Ag2CuSiTe4 (space group I-4)
functional: r²SCAN+rVV10
electric field gradient V_zz at Cu: -0.64 ×10²¹ V/m²
quadrupole asymmetry parameter for copper: 0.00
Cu quadrupolar coupling constant C_Q (absolute value): 3.38 MHz
highest pure quadrupole resonance frequency of copper: 1.69 MHz
electric field gradient V_zz at Si: 0.07 ×10²¹ V/m²
quadrupole asymmetry parameter for silicon: 0.00

rhombohedral silver copper sulfide (AgCu₃S₃) (space group R-3)
functional: DFT-r2SCAN
electric field gradient V_zz at Ag: -0.92 ×10²¹ V/m²
quadrupole asymmetry parameter for silver: 0.00
electric field gradient V_zz at Cu: -1.47 ×10²¹ V/m²
quadrupole asymmetry parameter for copper: 0.98
Cu quadrupolar coupling constant C_Q (absolute value): 7.82 MHz
highest pure quadrupole resonance frequency of copper: 4.49 MHz

Ag2BeCl4 (space group I-42m)
functional: r²SCAN+rVV10
electric field gradient V_zz at Ag: -5.89 ×10²¹ V/m²
quadrupole asymmetry parameter for silver: 0.57
electric field gradient V_zz at Be: 0.00 ×10²¹ V/m²
electric field gradient V_zz at Cl: -7.08 ×10²¹ V/m²
quadrupole asymmetry parameter for chlorine: 0.36
Cl quadrupolar coupling constant C_Q (absolute value): 14.0 MHz

C12H17NO2S4 (space group P-1)
functional: r²SCAN+rVV10
electric field gradient V_zz at N: 8.85 ×10²¹ V/m²
quadrupole asymmetry parameter for nitrogen: 0.65
N quadrupolar coupling constant C_Q (absolute value): 4.37 MHz
highest pure quadrupole resonance frequency of nitrogen: 3.99 MHz

orthorhombic calcium copper germanide (Ca₃Cu₂Ge₃) (space group Cmcm)
functional: DFT-r2SCAN
electric field gradient V_zz at Cu: 3.15 ×10²¹ V/m²
quadrupole asymmetry parameter for copper: 0.30
Cu quadrupolar coupling constant C_Q (absolute value): 16.8 MHz
highest pure quadrupole resonance frequency of copper: 8.51 MHz

Sr2Pd4ZnSb3 (space group P-4m2)
functional: DFT-r2SCAN
electric field gradient V_zz at Sr: 0.38 ×10²¹ V/m²
quadrupole asymmetry parameter for strontium: 0.83
Sr quadrupolar coupling constant C_Q (absolute value): 2.78 MHz
highest pure quadrupole resonance frequency of strontium: 0.437 MHz
electric field gradient V_zz at Zn: 3.48 ×10²¹ V/m²
quadrupole asymmetry parameter for zinc: 0.00

YPd2Ga5 (space group Immm)
functional: DFT-r2SCAN
electric field gradient V_zz at Y: 7.20 ×10²¹ V/m²
quadrupole asymmetry parameter for yttrium: 0.02
electric field gradient V_zz at Pd: -1.88 ×10²¹ V/m²
quadrupole asymmetry parameter for palladium: 0.61
Pd quadrupolar coupling constant C_Q (absolute value): 30.0 MHz
highest pure quadrupole resonance frequency of palladium: 8.47 MHz

Ca3Ni6Cu2Al (space group R-3m)
functional: DFT-r2SCAN
electric field gradient V_zz at Ni: -3.46 ×10²¹ V/m²
quadrupole asymmetry parameter for nickel: 0.26
Ni quadrupolar coupling constant C_Q (absolute value): 13.6 MHz
highest pure quadrupole resonance frequency of nickel: 6.85 MHz
electric field gradient V_zz at Cu: -5.41 ×10²¹ V/m²
quadrupole asymmetry parameter for copper: 0.00

triclinic Ba(AsF₆)₂ (barium hexafluoroarsenate) (space group P1)
functional: r²SCAN+rVV10
electric field gradient V_zz at Ba: 2.46 ×10²¹ V/m²
quadrupole asymmetry parameter for barium: 0.70
Ba quadrupolar coupling constant C_Q (absolute value): 14.1 MHz
highest pure quadrupole resonance frequency of barium: 7.59 MHz

orthorhombic scandium nickel boride (ScNi₃B₂) (space group Imma)
functional: DFT-r2SCAN
electric field gradient V_zz at Sc: 2.33 ×10²¹ V/m²
quadrupole asymmetry parameter for scandium: 0.33
Sc quadrupolar coupling constant C_Q (absolute value): 12.4 MHz
highest pure quadrupole resonance frequency of scandium: 2.63 MHz
electric field gradient V_zz at B: 0.69 ×10²¹ V/m²
quadrupole asymmetry parameter for boron: 0.90

orthorhombic yttrium manganese boride (Y₃MnB₇) (space group Cmcm)
functional: DFT-r2SCAN
electric field gradient V_zz at Mn: 5.42 ×10²¹ V/m²
quadrupole asymmetry parameter for manganese: 0.09
Mn quadrupolar coupling constant C_Q (absolute value): 43.2 MHz
highest pure quadrupole resonance frequency of manganese: 12.9 MHz

monoclinic yttrium ruthenium bromide (Y₃RuBr₃) (space group P2₁/m)
functional: r²SCAN+rVV10
electric field gradient V_zz at Ru: -16.1 ×10²¹ V/m²
quadrupole asymmetry parameter for ruthenium: 0.20
Ru quadrupolar coupling constant C_Q (absolute value): 179 MHz
highest pure quadrupole resonance frequency of ruthenium: 53.3 MHz